[PBEsol] BeS2Zn (R3m, rhombohedral), (0001) biaxial strain, ε = +2%: lattice constant a = 3.678 Å, lattice constant c = 17.57 Å, density = 3.352 g/cm³, mean distance to the nearest neighbour = 2.164 Å, shortest distance from Zn to its first shell of neighbours = 2.289 Å, longest distance from Zn to its first shell of neighbours = 2.310 Å
[PBEsol] silicon(IV) oxide (SiO2) (P6_422, hexagonal): lattice constant a = 5.086 Å, lattice constant c = 5.566 Å, density = 2.400 g/cm³, mean distance to the nearest neighbour = 1.617 Å [experiment: a = 4.999, c = 5.457 Å (high quartz), density = 2.53 g/cm³ (β-quartz, high-temperature phase)]